Within LDA + Kubo-Greenwood on PBEsol geometries, N atoms dispersed at random in the lattice interstices of Co (space group P63/mmc) (concentration of 6.2 per 100 lattice sites, magnetic moments initialized parallel, no lattice vibrations, isotropic average) (remark: not checked against measurements; functionals differ widely on it) is found to have a residual electrical resistivity of the up-spin subband alone (initial moments taken as spin up) of 85 μΩ cm and a spin-resolved residual resistivity for spin opposite to the starting magnetization of 87 μΩ cm.